[r²SCAN+rVV10] GaMe3 adsorbed on hydroxylated bixbyite Y2O3(111), with 3.1 bridging OH per nm², not dissociated, surface concentration 0.52E14 cm-2: E_def(surface) = 0.27 eV, ΔE_def of the adsorbate = 0.66 eV, adsorbate-surface interaction energy E_int at the adsorbed geometry = -2.95 eV, change in nonlocal dispersion energy on adsorption = -0.42 eV
[r²SCAN+rVV10] TiI4 on the bare p(2×2)-reconstructed Ge(100) surface with buckled dimers, not dissociated, surface concentration 0.78E14 cm-2 (remark: the gap nearly closes, so it's sensitive to the cell and method): E_def(surface) = 0.75 eV, ΔE_def of the adsorbate = 1.55 eV, adsorbate-surface interaction energy E_int at the adsorbed geometry = -4.35 eV, change in nonlocal dispersion energy on adsorption = -0.59 eV, ΔZPE of adsorption = 0.00 eV, highest adsorbate harmonic frequency = 310 cm^-1
[r²SCAN+rVV10] SiBr4 on a suspended single layer of MoS2, not dissociated, surface concentration 0.72E14 cm-2: E_def(surface) = 0.00 eV, ΔE_def of the adsorbate = 0.00 eV, adsorbate-surface interaction energy E_int at the adsorbed geometry = -0.45 eV, change in nonlocal dispersion energy on adsorption = -0.35 eV, ΔZPE of adsorption = 0.01 eV, highest adsorbate harmonic frequency = 490 cm^-1
[r²SCAN+rVV10] octafluorocyclobutane adsorbed on a free monolayer of WSe2, not dissociated, surface concentration 0.66E14 cm-2: E_def(surface) = 0.00 eV, ΔE_def of the adsorbate = 0.01 eV, adsorbate-surface interaction energy E_int at the adsorbed geometry = -0.35 eV, change in nonlocal dispersion energy on adsorption = -0.29 eV
[r²SCAN+rVV10] W(CO)6 adsorbate on a distorted, bare cubic TaN(100) slab, not dissociated, surface concentration 0.65E14 cm-2 (remark: a lower magnetic state wasn't used; the thin slab distorts; the surface is metastable, as it has a lower form): E_def(surface) = 3.13 eV, ΔE_def of the adsorbate = 4.02 eV, adsorbate-surface interaction energy E_int at the adsorbed geometry = -10.62 eV, change in nonlocal dispersion energy on adsorption = -0.98 eV
[r²SCAN+rVV10] SiMe2(NMe2)2 adsorbed on bare anatase TiO2(101), not dissociated, surface concentration 0.86E14 cm-2: E_def(surface) = 0.53 eV, ΔE_def of the adsorbate = 0.80 eV, adsorbate-surface interaction energy E_int at the adsorbed geometry = -2.89 eV, change in nonlocal dispersion energy on adsorption = -0.74 eV
[r²SCAN+rVV10] CH4 adsorbed on α-cristobalite SiO2(101) with a mixed termination of 2.4 trimethylsiloxy and 2.4 OH nm⁻², not dissociated, surface concentration 0.61E14 cm-2 (remark: one of several forms of this termination): E_def(surface) = 0.00 eV, ΔE_def of the adsorbate = 0.00 eV, adsorbate-surface interaction energy E_int at the adsorbed geometry = -0.22 eV, change in nonlocal dispersion energy on adsorption = -0.15 eV, ΔZPE of adsorption = 0.04 eV, highest adsorbate harmonic frequency = 3148 cm^-1
[r²SCAN+rVV10] Ti(NMe2)4 adsorbed on Si0.5Ge0.5(100)-(2×1), with one Cl on each dimer atom, not dissociated, surface concentration 0.82E14 cm-2 (remark: the gap nearly closes, so it's sensitive to the cell and method; one random arrangement of the alloy; at best metastable, as a reacted form is lower in r2SCAN+rVV10): E_def(surface) = 0.00 eV, ΔE_def of the adsorbate = 0.02 eV, adsorbate-surface interaction energy E_int at the adsorbed geometry = -0.61 eV, change in nonlocal dispersion energy on adsorption = -0.45 eV
[r²SCAN+rVV10] H2 adsorbed at the bare (10-10) facet of AlN, not dissociated, surface concentration 1.08E14 cm-2 (remark: at best metastable, as a reacted form is lower in r2SCAN+rVV10): E_def(surface) = 0.02 eV, ΔE_def of the adsorbate = 0.02 eV, adsorbate-surface interaction energy E_int at the adsorbed geometry = -0.32 eV, change in nonlocal dispersion energy on adsorption = -0.05 eV, ΔZPE of adsorption = 0.13 eV, highest adsorbate harmonic frequency = 3866 cm^-1
[r²SCAN+rVV10] GaMe3 adsorbed on Ru(0001), with a full layer of H in fcc hollows, not dissociated, surface concentration 0.99E14 cm-2: E_def(surface) = 0.00 eV, ΔE_def of the adsorbate = 0.03 eV, adsorbate-surface interaction energy E_int at the adsorbed geometry = -0.63 eV, change in nonlocal dispersion energy on adsorption = -0.43 eV
[r²SCAN+rVV10] RuO4 adsorbed on bare RuO2(110), coverage 0.85 per nm², intact (remark: the slab's magnetism is unchecked; the slab's magnetism is probably much exaggerated): E_def(surface) = 0.33 eV, ΔE_def of the adsorbate = 0.63 eV, adsorbate-surface interaction energy E_int at the adsorbed geometry = -3.73 eV, change in nonlocal dispersion energy on adsorption = -0.44 eV, ΔZPE of adsorption = 0.00 eV, highest adsorbate harmonic frequency = 945 cm^-1
[r²SCAN+rVV10] GaN(0001) with NH2 on three of every four top Ga atoms and NH3 on the fourth, with adsorbed HfCl4, not dissociated, surface concentration 0.95E14 cm-2 (remark: the slab has an unscreened polarization field): E_def(surface) = 2.49 eV, ΔE_def of the adsorbate = 3.67 eV, adsorbate-surface interaction energy E_int at the adsorbed geometry = -7.82 eV, change in nonlocal dispersion energy on adsorption = -0.58 eV, ΔZPE of adsorption = 0.03 eV, highest adsorbate harmonic frequency = 300 cm^-1